formula & space group & functional & remark & electron band mass [m_0] \\
\hline
AlBP2 & P-4m2 & DFT (LDA) & - & 0.43 \\
Ca2In4SO7 & R3m & r²SCAN+D3(BJ)-ATM & - & 0.29 \\
BeZn2SeTeS & Cm & SOGGA11 & - & 0.18 \\
Ca2CuO2Cl & R-3m & MGGAC & - & 1.11 \\
K3Na6AsP2 & Immm & DFT (r2SCAN) & - & 0.16 \\
TiSiC2 & P-4m2 & WC & - & 0.51 \\
yttrium orthoaluminate (YAlO3) & P2_1/m & DFT (PBEsol) & - & 0.46 \\
In2Br5Cl & P1 & DFT (LDA) & - & 0.37 \\
SrCaPCl & P3m1 & LDA (VWN) & - & 0.32 \\
RaSnO3 & Pm-3m & DFT (LDA) & - & 0.13 \\
ordered Al1.75In0.25O3 & Pm & AK13 & - & 0.67 \\
K3NaTe4O10 & Pm & DFT (PBEsol) & - & 1.22 \\
Ba3HfTi2O9 & P-3m1 & DFT (LDA) & - & 0.62 \\
In4Al2AsP5 & P3m1 & hybrid DFT (HSE06) & - & 0.12 \\
SrMg2As2O8 & R-3 & r²SCAN+D3(BJ) & - & 0.43 \\
Ba2LuO3Br & P4/nmm & hybrid DFT (HSE06) & - & 0.60 \\
LuSc3In2N6 & P3m1 & SOGGA & - & 0.31 \\
LiAgGa2S4 & I-4 & r²SCAN+SOC & - & 0.26 \\
Li2MgPbSe3S & P1 & DFT (r2SCAN) & doubtful & 0.37 \\
Cs3RbAs4H4 & P1 & TASK & - & 0.82 \\
AuPS2 & Pm & r²SCAN+D3(BJ) & - & 0.35 \\
Ca4Mg2SSe5 & C2/m & DFT (PBEsol) & doubtful & 0.40 \\
Al2In2P3Sb & Pmm2 & DFT (r2SCAN) & doubtful & 0.22 \\
ordered AlP0.25As0.75 & P-4m2 & mTASK & - & 0.30 \\
LaScTa2O8 & C2 & DFT (PBEsol) & - & 1.41 \\
RbTaF6 & Fm-3m & DFT (PBEsol) & doubtful & 7.60 \\
KGeTaO5 & C2/c & r²SCAN+D3(BJ)-ATM & - & 0.72 \\
Ag4TiTe4 & I-42m & GAM & - & 1.85 \\
MgLi2SnTe4 & I-4 & HISS+SOC & doubtful & 0.57 \\
CsRbCaF4 & I4mm & DFT (LDA) & - & 0.51 \\
potassium tellurate (K2TeO4) & I-42m & DFT (PBEsol) & - & 0.83 \\
YHSSe & P2_1/m & DFT (r2SCAN) & - & 1.07 \\